{"formula": "amorphous InGaZnO₄ with a low mass density of 5.53 g cm⁻³", "case": "Ga atom (with a share of the trapped electrons; neighbours O at 1.81, 1.83 and 1.97 Å; nearest metal Ga at 2.46 Å; 2.46 Å from the defect) at interstitial H (charge -1; as a hydroxyl; nearest metals Zn at 2.4 Å, Ga at 2.5 Å, In at 2.5 Å, In at 2.8 Å and Ga at 3.2 Å)", "xc": "r2SCAN meta-GGA", "remark": "such values missed their lab check; a learned potential made the glass; metals trap two of the electrons, and in HSE06 such forms are almost never as stable as charge +1; includes a lasting rearrangement of the glass", "quadrupole coupling C_Q of ⁷¹Ga [MHz]": 17.9, "field-gradient asymmetry η": 0.40}